Computed values

crystal  system  method  isotropic ¹⁷O hyperfine constant A_iso [MHz]  ¹⁷O anisotropic HFCC A_aniso (A∥ = A_iso + 2A_aniso) [MHz]  nuclear quadrupole coupling constant of ¹⁷O [MHz]  η  Voronoi spin population of the atom [electrons]  PAW-sphere s spin population of the atom [electrons]
m-HfO2  pair made of Sc replacing Hf and Zr replacing Hf (Sc_Hf–Zr_Hf), charge +1, spin 1, about C1 symmetry, nucleus: O with 3 Hf at 2.04 to 2.21 Å, 2.63 Å from the atom with the most spin  HSE06  -7.88  -6.66  -1.72  0.76  0.080  0.003